First-principles data

Within ωB97M-V//PBE0-D3(BJ), the gas-phase reaction Bi(SiMe3)Cl2 → BiCl2 + SiMe3 (remark: not checked against measurements) is found to have a bond dissociation enthalpy (BDE) at 298 K of 229.5 kJ/mol, a G(products) − G(reactants) at 298 K and 1 bar of 177 kJ/mol, a G(products) − G(reactants) at 500 K and 1 bar of 140 kJ/mol and a G(products) − G(reactants) at 700 K and 1 bar of 103 kJ/mol.